Calculated properties

## gas-phase dissociative ionization e⁻ + BMe2(OPh) → BMe(OPh) + CH3⁺ + 2 e⁻
CCSD(T)//ωB97X-D3(BJ) results
remark: not checked against measurements
minimum energy thermochemically required for the reaction at 0 K: 14.24 eV

## HfO2 (Pca21, #29), N_O-Ta_Hf associate, charge 0, at a 4-fold site of O, C1 symmetry, atom: the defect's N, with 1 Ta, 3 Hf and 4 O as neighbours
r2SCAN meta-GGA results
Einstein frequency along the stiffest axis (all other atoms fixed): 714 cm^-1
Einstein wavenumber along the intermediate principal axis (all other atoms fixed): 626 cm^-1
ν̃_E (softest axis, all other atoms fixed): 531 cm^-1

## hydrogen-terminated silicon (100)-(2×1) with one hydrogen atom at each end of every dimer, band of the N-C stretch of CH2 bonded to C and N (mixed with the N-C stretch of CH3 bonded to N; the higher in wavenumber of 2 such; 3 modes per cell) at the reacting site after the step Si-H* + Hf(NEtMe)4 → Si-Hf(NEtMe)3* + HNEtMe, cell area 1.2 nm²
rev-vdW-DF2 results
remark: the product may have lower forms
mean bond length ⟨r⟩ of the stretching bonds: 1.458 Å

## wurtzite AlN (P63mc), Ga on Al's site next to a vacancy of N, net spin 1 μB at charge 0 and 0 μB at charge -1, in a metastable form at charge 0
r2SCAN meta-GGA results
configuration coordinate displacement ΔQ for the 0/-1 transition: 1.53 amu^½ Å
peak atomic displacement for the 0/-1 charge-state pair: 0.12 Å

## Ga7AlAs8 (F-43m), vanadium (V, which isn't a vacancy) on Al's site, an ordered alloy
r2SCAN meta-GGA results
number of unpaired electrons in the 0 charge state: 2
number of unpaired electrons in the -1 charge state: 3
m_loc(V), q = 0, PAW-sphere projection: 1.94 μB
m_loc(V), q = -1, PAW-sphere projection: 2.33 μB

## W(110)–amorphous SiO2–W(110) junction with O added at an areal density of 1.8 nm⁻², O atom (bonded to 1 Si at 1.60 Å and 1 Al at 1.72 Å with an angle of 123°; bonded to the added Al; 4.2 Å into the amorphous SiO2 from the electrode's outer plane) at Al on Si's site (3.0 Å into the amorphous SiO2 from the electrode's outer plane) in a stack
r2SCAN meta-GGA results
remark: one small model of the interface; the stack has a lower, rebuilt form; includes a wider rearrangement of the stack
Bader partial charge q of oxygen (ground state): -1.68 e
occupancy gain of the atom carrying the core hole (states within about ±1 eV of EF): 0.00

## aqueous-phase H3O⁺-promoted hydrolysis of the Si–O linkage in Si(OH)3-OH, microsolvated by 6 extra waters, 1 mol/L etchant, associative route
LC-ωPBE-D3(BJ)/SMD//B3LYP-D4 results
remark: this method missed its lab check; the change with temperature is unreliable; probably too high, as the hydronium must stay beside the bond
per-bond log10 TST rate (rate in s⁻¹) for 1 M etchant at T = 80 °C: 1.3
per-bond log10 TST rate (rate in s⁻¹) for 1 M etchant at T = 160 °C: 1.5

## fluorine incorporated at one Al lattice site 5.7 Å beneath the NiAl(100) surface (Al-terminated), optimized geometry has F off its nominal site
rev-vdW-DF2 results
height of the fluorine atom over the uppermost atoms of the pristine surface: -5.67 Å
off-site displacement of F: 1.07 Å
distance between F and the closest Al atom: 1.83 Å
distance between F and the closest Ni atom: 2.27 Å
AIM atomic charge q_F: -0.87 e
largest atomic displacement in the host lattice: 0.29 Å

## gaseous In(vinyl), name: vinylindium
binary-encounter-Bethe (BEB) theory on G0W0 levels//ωB97X-D3(BJ) results
remark: not checked against measurements
position of the maximum in the electron ionisation cross-section: 68 eV

## one Re atom on free-standing monolayer GaS with one S vacancy in the upper face, where it lands from below
r²SCAN+rVV10 results
remark: this method missed its lab check
vertical displacement from the sheet midplane, upward positive: -4.08 Å

## beta-Si3N4 (P63/m), P on Si's site next to interstitial O, net spin 1 μB at charge -2 and 0 μB at charge -3, in a metastable form at charge -3
r2SCAN meta-GGA results
remark: one charge is never the lowest (negative U); such values missed their lab check
E(q = -2, Req of q = -3) − E(q = -2, Req of q = -2): 1.66 eV
E(q = -3, Req of q = -2) − E(q = -3, Req of q = -3): 2.19 eV

## amorphous indium gallium oxide with an atomic In:Ga ratio of 1:1, In atom (neighbours O at 1.99, 2.05 and 2.19 Å; H at 1.76 Å; nearest metal In at 3.21 Å; 1.76 Å from the defect) at an O vacancy holding one H (charge +1; as H on metal; the missing O was bonded to 3 In and 1 Ga; nearest metals In at 2.5 Å, In at 2.5 Å, In at 2.7 Å, Ga at 2.7 Å and In at 3.0 Å)
r2SCAN meta-GGA results
remark: not checked against measurements; a learned potential made the glass; includes a lasting rearrangement of the glass; without the cell's charged background, about 0.2 eV higher per unit of positive charge; with the core hole its sign may differ
initial-state ΔBE(In 1s) vs. the In mean in the defect-free film: 0.55 eV
In 1s binding energy shift in the initial-state approximation, relative to the same atom without the defect: 0.50 eV

## substitutional chlorine impurity (Cl_O) in amorphous In-Ga-Zn-O of composition In:Ga:Zn = 2:3:1, O site with nearest neighbors before doping at 1.88 and 2.02 Å (Ga), 2.12 Å (Zn) and 2.22 Å (In), EC − EF = 0, energies referred to ½Cl2 and ½O2
HSE06 hybrid DFT results
remark: a learned potential made the glass; not checked against measurements; one site in one model; includes a lasting rearrangement of the glass
energy of formation for charge state +1: 2.24 eV

## α-Al2O3 (R-3c, #167), Ga_Al-H_i associate, M_tot = 0 μ_B at q = -1, M_tot = 1 μ_B at q = -2
r²SCAN + one-dimensional multiphonon theory with HSE06 coupling results
remark: from an extrapolated curve; such values missed their lab check badly, and real capture can be far faster
electron capture cross section by direct multiphonon emission at 300 K for the defect in charge state -1: 2.5e-21 cm²

## short-circuited metal-ferroelectric-metal capacitor with (001)-oriented Pca21 Hf0.5Zr0.5O2 and RuAl(110) electrodes, 8 cation planes thick, ordered alloy, CsCl-type RuAl strained to fit the film, abrupt single-domain model, polarization counted from cubic fluorite, with 1/2 O removed for each outermost cation at its top interface, polarized toward the top interface
r²SCAN+rVV10 results
remark: the same calculation in HSE06 missed its lab check
conduction-band offset from the electrode Fermi level (P away from the interface): 1.67 eV
Φn (P pointing toward the interface): 1.63 eV
hole barrier Φh at the interface with negative bound polarization charge: 2.95 eV
depth of the valence-band maximum below the electrode Fermi level (P toward the interface): 2.99 eV

## a Ge dangling bond (backed by three Ge) near the interface of SiO2 on Ge(001), 1.1 Å into the Ge from interface 2, total charge 0, reaction: Ge• + H2O → Ge-OH + H
r2SCAN meta-GGA results
remark: one path at one site in one model; the released atom ends up bonded, not free; a higher saddle may be missing; not checked against measurements
saddle-point energy relative to the neutral dangling bond and H2O at infinite separation: 1.26 eV

## amorphous oxide with a metal composition of In:Ga:Zn = 5:1:3, Zn atom (bonded to 4 O at 1.90 to 2.09 Å), defect-free quenched configuration #6
LAK on r²SCAN geometries results
remark: such values missed their lab check; a learned potential made the glass
⁶⁷Zn quadrupolar coupling constant C_Q: 27.6 MHz

## amorphous indium gallium oxide with an atomic In:Ga ratio of 2:1, In atom (with a share of the trapped electrons; neighbours O at 2.19, 2.22, 2.26, 2.29 and 2.64 Å; nearest metal Ga at 2.66 Å; 1.75 Å from the defect) at an O vacancy (charge 0; the missing O was bonded to 1 In and 2 Ga; nearest metals In at 1.8 Å, Ga at 1.8 Å, Ga at 2.7 Å, Ga at 3.0 Å and In at 3.6 Å)
r2SCAN meta-GGA results
remark: such values missed their lab check, which had only other elements; a learned potential made the glass; the structure isn't a minimum in HSE06; it may ionize in a larger cell
nuclear quadrupole interaction constant C_Q(¹¹⁵In): 283 MHz
η (EFG): 0.42

## the reaction Mo(N(CH3)2)4* → Mo(N(CH3)2)3* + N(CH3)2* on Mo(321) precovered with 13.2 O per nm², 1.67 nm² cell
r²SCAN+rVV10//rev-vdW-DF2 results
remark: the same calculation in rev-vdW-DF2 missed its lab check on clean surfaces' barriers; the layer has a lower arrangement that the search missed
Ea from the adsorbed reactant: 0.06 eV
transition-state level on the energy profile, with the gas-phase reactant as zero: -4.87 eV

## hydroxylated α-cristobalite SiO2(101) (single silanols, 4.9 OH/nm²), band of the O-H stretch of hydrogen-bonded OH bonded to Si (mixed with the O-H stretch of hydrogen-bonded OH bonded to Ge; the lower in wavenumber of 2 such; one mode per cell) at the reacting site before the step Ge-O-H* + Hf(NMe2)4 → Ge-O-Hf(NMe2)3* + HNMe2 (earlier: GeCl4 binds at O-H and loses Cl as HCl, then H2O replaces the grafted group's Cl with OH, releasing HCl (three times)), cell area 1.6 nm²
GGA-PBEsol results
remark: not checked against measurements; rough, from few k-points
sum of the two in-plane components of the infrared intensity per cell: 1600 km/mol

## NbAl3 (I4/mmm), Fe migration by the vacancy mechanism, on Al's site, paired with a vacancy of Al
optB86b-vdW on r²SCAN geometries results
remark: not checked against measurements
solute–vacancy binding energy (positive = attractive): 0.00 eV

## amorphous gallium zinc oxide with an atomic Ga:Zn ratio of 5:1, O atom (bonded to 3 Ga; 3.36 Å from the defect) at an O vacancy (charge +2; the missing O was bonded to 3 Ga; nearest metals Ga at 1.8 Å, Ga at 1.9 Å, Ga at 2.6 Å, Ga at 3.2 Å and Ga at 3.3 Å)
r2SCAN meta-GGA results
remark: not checked against measurements; a learned potential made the glass; includes a lasting rearrangement of the glass; without the cell's charged background, about 0.2 eV higher per unit of positive charge; with the core hole its sign may differ
initial-state ΔBE(O 1s) vs. the O mean in the defect-free film: 0.58 eV
O 1s binding energy shift in the initial-state approximation, relative to the same atom without the defect: 0.22 eV

## hydroxylated monoclinic ZrO2(-111), with 4.5 bridging OH per nm², surface Zr atom (bonded to 6 O, and to Cl of the adsorbate; 1.7 Å below the adsorbate-free surface's top heavy atom; one of 2 alike) beside intact adsorbed Si2Cl6, coverage 0.75 per nm²
HSE06 ΔSCF on r²SCAN+rVV10 geometries results
remark: its lab check passed, but had no case like this; partly dissociated, with a bond stretched by over 18%; its calibration, in a metal, may not carry over; a bond of the surface opens; less sure for a transition metal in a compound
Zr 3d5/2 core-level binding energy (CLBE, from the surface's pre-adsorption vacuum level, aligned to one measured peak): 186.32 eV

## 1L Ga2Se2Te (α-In2Se3 prototype, bottom→top Se-Ga-Se-Ga-Te), polar form: fourfold metal down, structure: reversed, fourfold metal up, lattice of the polar form
r²SCAN+rVV10 results
remark: not checked against measurements
min. Ga-Se bond length (Ga CN 6): 2.55 Å
maximum Ga–Se bond length for Ga with coordination number 6: 2.75 Å
Ga–Se bond distance, Ga coordination number 4: 2.33 Å
Ga–Te bond distance, Ga coordination number 4: 2.61 Å